| Formula | Space group | Functional | Remark | Result |
|---|---|---|---|---|
| Ni6RhCu | Fmmm | r2SCAN meta-GGA | - | Js 0.68 T; electron spin polarisation at εF -72 % |
| Ba3AlSb3 | Cmce | r2SCAN + spin-orbit coupling | - | valence-band spin splitting 0.00 meV; valence-band linear Rashba/Dresselhaus spin-splitting coefficient 0.00 eV Å; spin splitting of the conduction band 0.00 meV; conduction band spin splitting parameter αc 0.00 eV Å |
| Sc3GaO | C2/c | r2SCAN meta-GGA | metallic, and in good metals electrons carry most of the heat | B/G ratio 1.96; longitudinal sound velocity vL 6.05 km s⁻¹; transverse sound velocity 3.33 km s⁻¹; vm 3.72 km s⁻¹; Debye temperature TD 424 K; minimum phonon thermal conductivity 1.0 W/(m K) |
| V3Mo8 | C2/m | r2SCAN meta-GGA | - | λ_dip (reflectance) 400 nm; reflectance at the dip minimum 54 % |
| LiScSnF6 | P312 | r2SCAN + spin-orbit coupling | - | valence-band spin splitting 0.00 meV; spin splitting of the conduction band 0.00 meV; conduction band spin splitting parameter αc 0.10 eV Å |
| Sr2Mn(BO3)2 | R-3m | r2SCAN+U | - | formation energy per atom -2.90 eV/atom |
| BaCu2Si3 | Cmcm | r2SCAN meta-GGA | - | elastic stiffness constant C44 44.8 GPa; elastic stiffness constant C55 49.4 GPa; elastic stiffness constant C66 47.0 GPa |
| Sr2AuRhO6 | C2/m | r2SCAN meta-GGA | - | convex hull distance ΔE_hull 60 meV/atom; cohesive energy of the solid 4.57 eV/atom; calculated density 6.87 g/cm³; formation energy per atom including spin-orbit coupling -1.628 eV/atom |
| In15Bi | P-6m2 | r2SCAN meta-GGA | - | density of states at the Fermi level 0.47 per eV per atom |
| Mo2Cr | P-3m1 | r2SCAN meta-GGA | - | mean Bader basin volume V_Bader of Mo 16.2 Å^3; mean Bader basin volume V_Bader of Cr 11.9 Å^3 |
| Nb5VRu4 | C2/m | r2SCAN meta-GGA | - | zz component of the V electric-field-gradient tensor in its principal axis system -0.85 ×10²¹ V/m²; asymmetry parameter of the electric field gradient at V 0.07; size of the V NMR quadrupolar coupling CQ 1.07 MHz; highest nuclear quadrupole resonance frequency of vanadium 0.230 MHz |
| Ti3Co2Ga4 | C2/m | r2SCAN meta-GGA | - | formation energy per atom -0.43 eV/atom |